Simulation summary

Q: What does LAK with a full core hole on r2SCAN geometries give for a random O atom in amorphous InGaZnO<sub>4</sub> (pristine structure) (remark: such values missed their lab check; a learned potential made the glass)?
A: The mean O K-edge absorption onset over 64 sites (cross-section threshold 0.25 Mb, 1 eV broadening, calibrated to the measured ZnO peak) is 532.11 eV, the 64-site minimum of the O K-shell photoabsorption threshold E<sub>th</sub> (0.25 Mb crossing, 1 eV smearing, calibrated to the experimental ZnO peak position) is 531.11 eV, the max E<sub>onset</sub> of the O K edge (64 sites, σ<sub>abs</sub> = 0.25 Mb, broadening 1 eV, aligned to exp. ZnO peak) is 533.11 eV, the spread (1 s.d.) of the X-ray absorption onset at the oxygen K edge among 64 sites is 0.46 eV, the average O K-edge NEXAFS onset energy (5 sites each bonded to 2 Ga and 1 Zn, 0.25 Mb cross-section criterion, 1 eV broadening, aligned using the experimental ZnO peak) is 532.72 eV and the onset energy E<sub>onset</sub> of the O K absorption edge at 0.25 Mb (average of the 6 sites with a first coordination shell of 2 In, 1 Ga and 1 Zn, 1 eV broadening, calibrated against the measured ZnO peak) is 532.00 eV.